Relaxed structures from a DFT study of a Ga vacancy near the interface of pseudomorphic Al0.25Ga0.75N on GaN(0001)

They can include metastable forms and reference structures, such as a clean host or a free molecule. Learned potentials proposed many of the starting structures, and made any amorphous part.

A periodic cell (Al40Ga279N320, net moment 3 μB), relaxed in HSE06:
639
Lattice="12.7344 11.0283 0 -12.7344 11.0283 0 0 0 25.7721" pbc="T T T"
N -0.002 1.839 0.714
N -4.779 4.594 0.714
N -1.593 4.594 0.714
N 1.588 4.594 0.702
N 4.777 4.594 0.712
N -6.369 7.352 0.669
N -3.186 7.355 0.715
N -0.002 7.353 0.668
N 3.183 7.355 0.712
N 6.367 7.353 0.669
N -11.142 10.107 0.715
N -7.963 10.107 0.714
N -4.775 10.108 0.713
N -1.596 10.109 0.714
N 1.592 10.109 0.713
N 4.772 10.108 0.713
N 7.96 10.108 0.713
N 11.139 10.107 0.714
N -9.552 12.865 0.668
N -6.368 12.868 0.713
N -3.185 12.866 0.669
N -0.001 12.869 0.713
N 3.182 12.866 0.668
N 6.366 12.868 0.713
N 9.549 12.866 0.669
N -4.778 15.622 0.713
N -1.591 15.622 0.713
N 1.588 15.622 0.713
N 4.776 15.622 0.713
N -3.185 18.382 0.713
N -0.001 18.38 0.669
N 3.182 18.382 0.713
Ga -3.186 3.67 1.337
Ga 0 3.677 1.345
Ga 3.18 3.672 1.331
Ga -4.782 6.436 1.337
Ga -1.589 6.436 1.336
Ga 1.585 6.434 1.331
Ga 4.779 6.436 1.335
Ga -6.369 9.184 1.337
Ga -0.002 9.185 1.336
Ga 3.182 9.19 1.349
Ga 6.366 9.185 1.337
Ga 9.549 9.19 1.35
Ga -11.139 11.949 1.336
Ga -7.965 11.95 1.336
Ga 7.962 11.95 1.337
Ga 11.136 11.95 1.337
Ga -4.772 11.95 1.337
Ga -1.598 11.95 1.337
Ga 1.595 11.95 1.336
Ga 4.769 11.95 1.336
Ga -6.369 14.704 1.349
Ga -3.185 14.699 1.337
Ga -0.001 14.704 1.35
Ga 3.182 14.699 1.337
Ga 6.365 14.704 1.35
Ga -4.781 17.464 1.337
Ga -1.588 17.464 1.337
Ga 1.585 17.464 1.337
Ga 4.778 17.464 1.337
Ga -0.002 20.212 1.337
Ga -9.552 9.189 1.35
Ga -3.186 9.191 1.35
N -3.185 3.674 3.294
N -0.001 3.676 3.299
N 3.182 3.674 3.29
N -4.779 6.434 3.294
N -1.592 6.434 3.293
N 1.589 6.434 3.29
N 4.776 6.434 3.293
N -9.552 9.19 3.302
N -6.369 9.188 3.294
N -3.185 9.191 3.302
N -0.001 9.189 3.293
N 3.182 9.191 3.301
N 6.366 9.188 3.294
N 9.549 9.19 3.302
N -11.142 11.948 3.293
N -7.962 11.948 3.293
N -4.775 11.948 3.294
N -1.595 11.949 3.294
N 1.592 11.949 3.294
N 4.772 11.949 3.294
N 7.959 11.948 3.294
N 11.139 11.948 3.294
N -6.368 14.704 3.301
N -3.185 14.702 3.294
N -0.001 14.704 3.302
N 3.182 14.702 3.294
N 6.366 14.704 3.302
N -4.778 17.462 3.294
N -1.591 17.462 3.294
N 1.589 17.462 3.294
N 4.776 17.462 3.294
N -0.001 20.216 3.294
Ga -0.001 1.838 3.929
Ga -4.776 4.596 3.931
Ga -1.593 4.596 3.929
Ga 1.591 4.596 3.928
Ga 4.772 4.596 3.929
Ga -6.369 7.352 3.934
Ga -3.185 7.351 3.93
Ga -0.001 7.352 3.932
Ga 3.182 7.351 3.929
Ga 6.366 7.352 3.933
Ga -11.145 10.11 3.93
Ga -7.96 10.11 3.93
Ga -4.778 10.11 3.931
Ga -1.592 10.11 3.93
Ga 1.589 10.11 3.93
Ga 4.775 10.11 3.93
Ga 7.957 10.11 3.931
Ga 11.142 10.11 3.931
Ga -9.552 12.867 3.932
Ga -6.369 12.865 3.93
Ga -3.185 12.866 3.934
Ga -0.001 12.865 3.931
Ga 3.182 12.866 3.934
Ga 6.366 12.865 3.931
Ga 9.549 12.866 3.934
Ga -4.776 15.624 3.93
Ga -1.594 15.624 3.931
Ga 1.591 15.624 3.931
Ga 4.773 15.624 3.931
Ga -3.185 18.379 3.931
Ga -0.001 18.38 3.934
Ga 3.182 18.379 3.931
N -0.001 1.838 5.886
N -4.777 4.595 5.887
N -1.593 4.595 5.886
N 1.591 4.595 5.885
N 4.774 4.595 5.886
N -6.369 7.352 5.889
N -3.185 7.352 5.887
N -0.001 7.352 5.888
N 3.182 7.352 5.886
N 6.366 7.352 5.888
N -11.144 10.109 5.887
N -7.96 10.109 5.887
N -4.777 10.11 5.887
N -1.593 10.11 5.887
N 1.59 10.11 5.887
N 4.774 10.11 5.887
N 7.957 10.11 5.887
N 11.142 10.109 5.887
N -9.552 12.866 5.888
N -6.368 12.866 5.887
N -3.185 12.866 5.889
N -0.001 12.866 5.887
N 3.182 12.866 5.889
N 6.366 12.866 5.887
N 9.549 12.866 5.889
N -4.776 15.624 5.887
N -1.593 15.624 5.887
N 1.591 15.623 5.888
N 4.774 15.623 5.888
N -3.185 18.38 5.887
N -0.001 18.38 5.889
N 3.182 18.38 5.887
Ga -3.185 3.677 6.523
Ga -0.001 3.676 6.522
Ga 3.182 3.677 6.522
Ga -4.776 6.433 6.523
Ga -1.593 6.433 6.522
Ga 1.591 6.433 6.522
Ga 4.774 6.433 6.522
Ga -9.552 9.19 6.523
Ga -6.368 9.191 6.523
Ga -3.185 9.191 6.523
Ga -0.001 9.191 6.522
Ga 3.182 9.19 6.522
Ga 6.366 9.191 6.523
Ga 9.55 9.19 6.523
Ga -11.144 11.947 6.522
Ga -7.96 11.947 6.522
Ga -4.777 11.947 6.523
Ga -1.593 11.947 6.523
Ga 1.59 11.947 6.523
Ga 4.774 11.947 6.523
Ga 7.957 11.947 6.523
Ga 11.142 11.947 6.523
Ga -6.368 14.704 6.522
Ga -3.185 14.705 6.523
Ga -0.001 14.704 6.524
Ga 3.182 14.705 6.524
Ga 6.366 14.704 6.523
Ga -4.776 17.461 6.523
Ga -1.593 17.461 6.524
Ga 1.591 17.461 6.524
Ga 4.774 17.461 6.524
Ga -0.001 20.219 6.523
N -3.185 3.676 8.478
N -0.001 3.676 8.48
N 3.183 3.676 8.477
N -4.777 6.433 8.479
N -1.593 6.433 8.478
N 1.591 6.433 8.477
N 4.774 6.433 8.478
N -9.552 9.19 8.481
N -6.368 9.191 8.479
N -3.185 9.191 8.481
N -0.001 9.191 8.478
N 3.183 9.191 8.48
N 6.366 9.191 8.478
N 9.55 9.19 8.481
N -11.144 11.947 8.478
N -7.96 11.947 8.478
N -4.777 11.947 8.479
N -1.593 11.948 8.479
N 1.59 11.948 8.479
N 4.775 11.948 8.479
N 7.958 11.947 8.479
N 11.142 11.947 8.478
N -6.368 14.704 8.48
N -3.185 14.705 8.479
N -0.001 14.704 8.482
N 3.182 14.705 8.479
N 6.366 14.704 8.481
N -4.776 17.461 8.478
N -1.593 17.461 8.479
N 1.591 17.461 8.479
N 4.774 17.461 8.479
N -0.001 20.218 8.479
Ga -0.001 1.837 9.114
Ga -4.776 4.596 9.115
Ga -1.594 4.596 9.114
Ga 1.592 4.596 9.114
Ga 4.774 4.596 9.114
Ga -6.368 7.352 9.113
Ga -3.185 7.351 9.115
Ga -0.001 7.353 9.111
Ga 3.183 7.352 9.114
Ga 6.367 7.353 9.112
Ga -11.145 10.109 9.115
Ga -7.959 10.11 9.115
Ga -4.778 10.11 9.116
Ga -1.592 10.11 9.115
Ga 1.589 10.11 9.115
Ga 4.776 10.11 9.115
Ga 7.957 10.11 9.116
Ga 11.143 10.11 9.115
Ga -9.552 12.866 9.111
Ga -6.368 12.865 9.115
Ga -3.185 12.866 9.114
Ga -0.001 12.865 9.116
Ga 3.182 12.866 9.114
Ga 6.366 12.865 9.116
Ga 9.55 12.866 9.112
Ga -4.775 15.624 9.115
Ga -1.594 15.624 9.116
Ga 1.592 15.624 9.116
Ga 4.773 15.624 9.116
Ga -3.184 18.379 9.116
Ga -0.001 18.38 9.114
Ga 3.182 18.379 9.116
N -0.001 1.835 11.071
N -4.774 4.597 11.072
N -1.595 4.597 11.071
N 1.593 4.597 11.071
N 4.773 4.597 11.071
N -6.369 7.352 11.068
N -3.186 7.35 11.071
N -0.001 7.353 11.066
N 3.183 7.351 11.071
N 6.367 7.353 11.066
N -11.146 10.11 11.071
N -7.958 10.11 11.072
N -4.779 10.111 11.073
N -1.591 10.111 11.072
N 1.588 10.111 11.072
N 4.777 10.111 11.072
N 7.956 10.111 11.073
N 11.144 10.11 11.072
N -9.551 12.866 11.066
N -6.368 12.864 11.071
N -3.185 12.866 11.068
N -0.001 12.864 11.073
N 3.183 12.866 11.068
N 6.367 12.864 11.073
N 9.55 12.866 11.066
N -4.774 15.625 11.072
N -1.595 15.625 11.073
N 1.593 15.625 11.073
N 4.772 15.625 11.073
N -3.184 18.378 11.073
N -0.001 18.38 11.068
N 3.183 18.377 11.073
Ga -3.185 3.674 11.709
Ga -0.001 3.676 11.696
Ga 3.183 3.674 11.707
Ga -4.779 6.434 11.711
Ga -1.592 6.435 11.707
Ga 1.589 6.436 11.707
Ga 4.778 6.435 11.707
Ga -9.552 9.19 11.699
Ga -6.368 9.188 11.711
Ga -3.185 9.191 11.699
Ga -0.001 9.189 11.709
Ga 3.183 9.192 11.697
Ga 6.367 9.189 11.71
Ga 9.55 9.191 11.7
Ga -11.141 11.947 11.707
Ga -7.961 11.948 11.709
Ga -4.775 11.949 11.711
Ga -1.595 11.949 11.711
Ga 1.593 11.949 11.711
Ga 4.773 11.949 11.711
Ga 7.961 11.949 11.711
Ga 11.139 11.948 11.709
Ga -6.367 14.704 11.697
Ga -3.185 14.702 11.711
Ga -0.001 14.704 11.7
Ga 3.183 14.702 11.711
Ga 6.366 14.705 11.7
Ga -4.778 17.463 11.71
Ga -1.591 17.463 11.711
Ga 1.589 17.462 11.711
Ga 4.776 17.462 11.711
Ga -0.001 20.216 11.711
N -0.001 3.677 13.646
N -9.552 9.19 13.647
N -3.185 9.191 13.647
N 3.183 9.193 13.645
N 9.551 9.191 13.648
N -6.367 14.704 13.645
N -0.001 14.704 13.648
N 6.367 14.705 13.648
N -3.185 3.641 13.669
N 3.184 3.641 13.668
N -4.807 6.451 13.671
N -1.565 6.453 13.666
N 1.561 6.452 13.668
N 4.807 6.452 13.666
N -6.368 9.155 13.671
N -0.001 9.158 13.669
N 6.367 9.157 13.671
N -11.113 11.963 13.666
N -7.989 11.964 13.669
N -4.747 11.965 13.672
N -1.623 11.965 13.672
N 1.621 11.964 13.672
N 4.745 11.965 13.672
N 7.99 11.966 13.672
N 11.111 11.965 13.669
N -3.184 14.67 13.671
N 3.183 14.669 13.672
N -4.806 17.479 13.671
N -1.562 17.479 13.671
N 1.561 17.478 13.672
N 4.804 17.478 13.671
N -0.001 20.183 13.671
Ga 0 1.837 14.282
Ga -4.777 4.594 14.289
Ga -1.593 4.597 14.282
Ga 1.591 4.596 14.278
Ga 4.779 4.597 14.282
Al -6.369 7.352 14.274
Ga -3.185 7.355 14.287
Al -0.004 7.354 14.268
Ga 3.186 7.356 14.281
Al 6.368 7.354 14.273
Ga -11.142 10.108 14.287
Ga -7.962 10.108 14.288
Ga -4.776 10.109 14.288
Ga -1.595 10.109 14.288
Ga 1.592 10.108 14.289
Ga 4.773 10.109 14.288
Ga 7.961 10.11 14.288
Ga 11.141 10.109 14.289
Al -9.552 12.864 14.268
Ga -6.369 12.869 14.289
Al -3.185 12.867 14.274
Ga -0.001 12.868 14.288
Al 3.183 12.866 14.275
Ga 6.367 12.869 14.289
Al 9.551 12.867 14.275
Ga -4.778 15.623 14.288
Ga -1.591 15.622 14.288
Ga 1.589 15.622 14.288
Ga 4.776 15.622 14.288
Ga -3.184 18.383 14.288
Al -0.001 18.38 14.274
Ga 3.183 18.382 14.288
N 0.004 1.871 16.235
N -4.805 4.578 16.245
N -1.562 4.583 16.235
N 1.565 4.581 16.242
N 4.807 4.583 16.235
N -6.369 7.352 16.169
N -3.187 7.389 16.245
N -0.006 7.352 16.16
N 3.188 7.388 16.234
N 6.369 7.355 16.168
N -11.113 10.09 16.244
N -7.991 10.091 16.244
N -4.748 10.093 16.245
N -1.625 10.092 16.245
N 1.62 10.089 16.246
N 4.745 10.092 16.244
N 7.99 10.094 16.245
N 11.113 10.093 16.245
N -9.555 12.863 16.16
N -6.372 12.903 16.246
N -3.186 12.867 16.17
N -0.001 12.9 16.245
N 3.183 12.865 16.17
N 6.368 12.902 16.245
N 9.554 12.869 16.172
N -4.807 15.607 16.244
N -1.562 15.605 16.245
N 1.561 15.605 16.245
N 4.805 15.605 16.245
N -3.183 18.416 16.244
N -0.001 18.379 16.169
N 3.182 18.414 16.244
Al 0.007 3.681 16.823
Ga 3.177 3.673 16.83
Ga -4.784 6.437 16.848
Ga -1.586 6.439 16.846
Ga 1.585 6.431 16.829
Ga 4.783 6.439 16.842
Al -9.552 9.188 16.844
Ga -6.369 9.181 16.847
Al -3.187 9.192 16.844
Ga -0.003 9.179 16.849
Al 3.183 9.188 16.844
Ga 6.368 9.184 16.848
Al 9.551 9.191 16.844
Ga 1.598 11.95 16.849
Ga -11.136 11.95 16.846
Ga -7.971 11.952 16.849
Ga -4.772 11.953 16.849
Ga -1.601 11.952 16.848
Ga 4.768 11.952 16.848
Ga 7.969 11.954 16.849
Al -6.371 14.707 16.844
Ga -3.185 14.697 16.847
Al -0.001 14.703 16.844
Ga 3.183 14.695 16.848
Al 6.367 14.705 16.844
Ga -4.782 17.466 16.847
Ga -1.585 17.465 16.848
Ga 1.583 17.464 16.848
Ga 4.781 17.464 16.848
Ga -0.001 20.209 16.848
Ga -3.179 3.671 16.851
Ga 11.14 11.954 16.851
N 3.365 3.53 18.743
N -0.154 3.588 18.688
N 1.556 6.667 18.742
N -9.552 9.184 18.737
N -3.19 9.194 18.737
N 3.191 9.2 18.738
N 9.55 9.188 18.737
N -6.357 14.707 18.738
N 0 14.703 18.737
N 6.364 14.705 18.737
N -3.191 3.644 18.809
N -4.813 6.452 18.805
N -1.574 6.46 18.806
N 4.818 6.459 18.803
N -6.367 9.148 18.805
N -0.014 9.167 18.808
N 6.37 9.157 18.806
N -7.987 11.949 18.808
N -11.112 11.951 18.806
N -4.746 11.968 18.806
N -1.629 11.972 18.805
N 1.623 11.966 18.806
N 4.744 11.97 18.805
N 7.994 11.969 18.806
N 11.111 11.957 18.809
N -3.182 14.668 18.805
N 3.182 14.666 18.805
N -4.805 17.482 18.805
N -1.56 17.478 18.805
N 1.558 17.477 18.806
N 4.805 17.478 18.806
N -0.002 20.175 18.806
Ga 0.014 1.828 19.43
Ga -4.788 4.593 19.411
Ga -1.593 4.614 19.43
Ga 4.8 4.616 19.425
Al -6.371 7.349 19.409
Ga -3.197 7.365 19.412
Al -0.042 7.37 19.428
Ga 3.214 7.366 19.425
Al 6.376 7.359 19.409
Ga -11.139 10.092 19.412
Ga -7.964 10.092 19.412
Ga -4.774 10.108 19.41
Ga -1.61 10.116 19.412
Ga 1.596 10.104 19.409
Ga 4.774 10.113 19.411
Ga 7.969 10.109 19.41
Ga 11.135 10.1 19.411
Al -9.558 12.823 19.428
Ga -6.372 12.875 19.409
Al -3.188 12.869 19.409
Ga -0.001 12.874 19.41
Al 3.183 12.866 19.409
Ga 6.369 12.876 19.41
Al 9.556 12.87 19.409
Ga -4.776 15.622 19.411
Ga -1.584 15.618 19.41
Ga 1.584 15.618 19.41
Ga 4.779 15.618 19.41
Ga -3.182 18.388 19.41
Al -0.001 18.376 19.409
Ga 3.181 18.383 19.41
N -6.37 7.351 21.3
N -0.013 7.36 21.307
N 6.368 7.354 21.3
N -9.552 12.853 21.307
N -3.186 12.868 21.299
N 3.182 12.866 21.299
N 9.55 12.866 21.3
N -0.001 18.378 21.299
N -0.004 1.863 21.377
N -4.813 4.577 21.37
N -1.573 4.581 21.377
N 4.817 4.582 21.372
N -3.189 7.391 21.371
N 3.191 7.397 21.372
N -11.112 10.087 21.371
N -7.992 10.085 21.37
N -4.747 10.091 21.369
N -1.63 10.095 21.37
N 1.622 10.091 21.369
N 4.745 10.094 21.369
N 7.991 10.091 21.369
N 11.108 10.086 21.37
N -6.37 12.904 21.369
N -0.002 12.903 21.368
N 6.367 12.905 21.369
N -4.806 15.606 21.369
N -1.56 15.604 21.368
N 1.558 15.603 21.368
N 4.805 15.604 21.369
N -3.184 18.417 21.369
N 3.181 18.415 21.369
N 1.559 4.577 21.541
Ga -3.193 3.666 21.975
Al -0.025 3.662 21.964
Ga 3.199 3.659 21.953
Ga -4.787 6.437 21.974
Ga -1.591 6.439 21.983
Ga 4.785 6.44 21.981
Ga 1.584 6.457 21.953
Al -9.553 9.187 21.975
Ga -6.368 9.179 21.974
Al -3.188 9.192 21.975
Ga -0.005 9.19 21.976
Al 3.185 9.197 21.975
Ga 6.367 9.183 21.973
Al 9.549 9.188 21.974
Ga -11.138 11.946 21.983
Ga -7.963 11.945 21.976
Ga 11.129 11.944 21.975
Ga -4.77 11.952 21.972
Ga -1.602 11.955 21.973
Ga 1.598 11.952 21.971
Ga 4.768 11.954 21.973
Ga 7.965 11.952 21.972
Al -6.362 14.704 21.975
Ga -3.183 14.696 21.973
Al -0.001 14.704 21.973
Ga 3.181 14.695 21.972
Al 6.364 14.705 21.974
Ga -4.783 17.466 21.973
Ga -1.585 17.464 21.973
Ga 1.583 17.464 21.973
Ga 4.781 17.464 21.973
Ga -0.002 20.206 21.974
N -3.189 3.636 23.931
N 3.19 3.632 23.927
N -0.012 3.67 23.868
N -4.812 6.453 23.931
N -1.561 6.454 23.935
N 1.556 6.462 23.926
N 4.81 6.454 23.933
N -6.368 9.149 23.93
N -9.552 9.189 23.868
N -3.186 9.191 23.868
N -0.003 9.154 23.931
N 3.183 9.193 23.867
N 6.366 9.151 23.93
N 9.549 9.189 23.868
N -11.11 11.964 23.935
N -7.993 11.964 23.931
N -4.742 11.967 23.929
N -1.628 11.968 23.93
N 1.624 11.968 23.929
N 4.74 11.968 23.93
N 7.991 11.967 23.929
N 11.104 11.964 23.931
N -6.366 14.704 23.868
N -3.184 14.665 23.93
N -0.001 14.704 23.867
N 3.182 14.665 23.929
N 6.364 14.704 23.868
N -4.811 17.481 23.93
N -1.559 17.481 23.93
N 1.556 17.48 23.93
N 4.808 17.48 23.93
N -0.002 20.177 23.931
Ga -0.004 1.84 24.534
Ga -4.783 4.593 24.533
Ga -1.592 4.592 24.534
Ga 1.586 4.593 24.512
Ga 4.779 4.592 24.531
Al -6.369 7.351 24.542
Ga -3.187 7.359 24.534
Al -0.002 7.355 24.541
Ga 3.182 7.359 24.531
Al 6.367 7.353 24.543
Ga -11.14 10.104 24.534
Ga -7.965 10.104 24.533
Ga -4.773 10.107 24.532
Ga -1.599 10.109 24.533
Ga 1.595 10.108 24.532
Ga 4.77 10.108 24.532
Ga 7.962 10.107 24.532
Ga 11.136 10.105 24.533
Al -9.551 12.865 24.541
Ga -6.368 12.871 24.532
Al -3.185 12.867 24.541
Ga -0.001 12.872 24.532
Al 3.182 12.866 24.541
Ga 6.366 12.871 24.532
Al 9.548 12.865 24.542
Ga -4.78 15.621 24.532
Ga -1.588 15.62 24.532
Ga 1.586 15.62 24.532
Ga 4.777 15.62 24.532
Ga -3.185 18.385 24.532
Al -0.002 18.379 24.542
Ga 3.182 18.384 24.532
